Simulation summary

Calculations on tetragonal NiZrBC (space group P4/nmm, no. 129) with r²SCAN yield a permittivity at 633 nm (ε1) of -1.8 and a permittivity at 633 nm (ε2) of 16.
With r²SCAN, we obtain for tetragonal FeNbTa (space group I4mm, no. 107) a permittivity at 633 nm (ε1) of -2.7 and a permittivity at 633 nm (ε2) of 30.
With r²SCAN, we obtain for Ba2Ir3ZnSn4 (space group P-4m2) a permittivity at 633 nm (ε1) of -7.6 and a permittivity at 633 nm (ε2) of 18.
With r²SCAN, we obtain for monoclinic Cu₃SrP₂ (space group C2/m, no. 12) a permittivity at 633 nm (ε1) of 9.2 and a permittivity at 633 nm (ε2) of 12.
Calculations on monoclinic Au₃AgSc (space group Cm, no. 8) with r²SCAN yield a permittivity at 633 nm (ε1) of -2.1 and a permittivity at 633 nm (ε2) of 23.
Calculations on rhombohedral AlGa₂Au₄Ca (space group R-3m, no. 166) with r²SCAN yield a permittivity at 633 nm (ε1) of -8.7 and a permittivity at 633 nm (ε2) of 23.
Calculations on rhombohedral Sn₃Au₂Pt (space group R-3c, no. 167) with r²SCAN yield a permittivity at 633 nm (ε1) of -17 and a permittivity at 633 nm (ε2) of 27.
Calculations on orthorhombic In₃Au₄Ag₄ (space group Immm, no. 71) with r²SCAN yield a permittivity at 633 nm (ε1) of -20 and a permittivity at 633 nm (ε2) of 7.9.